Computed values

crystal & system & theory & remark & result \\
\hline
clean (101̄0) facet of GaN & ordered monolayer of the sulfonic acid C10H5F17O3S (R-SO3H → RSO3* + H*, R = 1H,1H,2H,2H-perfluorodecyl, H* on a surface anion) & r2SCAN+rVV10 on rev-vdW-DF2 geometries & this kind of calculation missed its lab check & energetically most favorable coverage on a per-molecule basis (out of 2.03, 2.43 and 3.04) 2.03 molecules/nm² \\
adsorbate-free monoclinic ZrO₂(1̄11) surface & ordered monolayer of the sulfonic acid C4H10O3S (R-SO3H → RSO3* + H*, R = butyl, H* on a surface anion) & rev-vdW-DF2 & this kind of calculation missed its lab check & more stable of the coverages 2.25 and 4.51 by energy per molecule 2.25 molecules/nm² \\